* Si(111) terminated with one F per outermost Si atom, etch step (*Si)SiF3 → *SiF + SiF2(g) (SiF2 leaving; once the site has reacted with 2 F2), 1.15 nm² supercell: transition-state theory on r2SCAN+rVV10 (remark: this method missed its lab check on barriers; an adsorbed atom starts beneath the surface; the products lie above the transition state; the saddle may be that of another motion) log10 of the rate constant of crossing the barrier in s⁻¹ (25 °C) -18.5, log10 of the rate constant of crossing the barrier in s⁻¹ (250 °C) -4.8, log10 of the rate constant of crossing the barrier in s⁻¹ (600 °C) 2.6